Within r²SCAN+rVV10, the reaction HfCp2Cl2 → Hf(C5H5)2Cl* + Cl* (HfCp2Cl2 = dichlorobis(cyclopentadienyl)hafnium) at a full inhibitor layer of acetic acid (bound by AcOH → C2H3O2* + ½ H2; 7.6 per nm²), less one molecule per cell, on Ru (0001), bare (simulation cell cross-section 1.57 nm²) (remark: an unconfirmed saddle) is found to have a d(Hf–Cl) of the reacting pair at the TS of 3.30 Å and a d(Cl–Ru) of the reacting pair at the TS of 3.28 Å.

The reaction HfCl4 → HfCl3* + Cl* at a full inhibitor layer of bis(dimethylamino)dimethylsilane (bound by SiMe2(NMe2)2 → SiC4H12N* + C2H6N*; 1.3 per nm²) on bare W(110) (1.48 nm² cell) was studied in r²SCAN+rVV10 (remark: the inhibitors move aside, over an unknown barrier), where its d(Hf–Cl) of the reacting pair at the TS equals 2.98 Å and its d(Cl–W) of the reacting pair at the TS equals 2.86 Å.

Within r²SCAN+rVV10, the reaction HfCl4 → HfCl3* + Cl* at a full inhibitor layer of aniline (bound by aniline → C6H6N* + ½ H2; 4.3 per nm²) on bare NiAl(110) (0.92 nm² cell) (remark: the inhibitors move aside, over an unknown barrier) is found to have a d(Hf–Cl) of the reacting pair at the TS of 3.49 Å and a d(Cl–Ni) of the reacting pair at the TS of 2.47 Å.

Within r²SCAN+rVV10, the reaction HfCl4 → HfCl3* + Cl* at a full inhibitor layer of (dimethylamino)trimethylsilane (bound by SiMe3(NMe2) → SiC5H14N* + ½ H2; 0.9 per nm²) on bare NiSi(010) surface, indexed in Pnma with b as the shortest axis (simulation cell cross-section 1.13 nm²) (remark: the slab has a lower form) is found to have a d(Hf–Cl) of the reacting pair at the TS of 2.79 Å, a d(Hf–Si) of the reacting pair at the TS of 2.67 Å and a d(Cl–Si) of the reacting pair at the TS of 2.51 Å.